First-principles data

TASK gives V_O + N near the interface of a-HfO2 on a-InGaZn4O7 (z = 6.7 Å into amorphous InGaZn4O7, with z = 0 at interface 1) (remark: one site in one model; a metastable level in HSE06; the glass itself may hold the carrier; the same calculation in HSE06 missed its lab check) a transition level above valence band of amorphous InGaZn4O7 (0/-1) of 0.75 eV.

HISS gives In-on-Al substitutional defect near the amorphous Al2O3/amorphous InGaZn4O7 heterointerface (layer: amorphous Al2O3, distance from interface 1: 0.9 Å, bonded atoms: 4 O) (remark: one site in one model; the glass itself may hold the carrier; not converged with the cell's size; the same calculation in HSE06 missed its lab check) a transition level above valence band of amorphous InGaZn4O7 (+1/0) of 0.94 eV.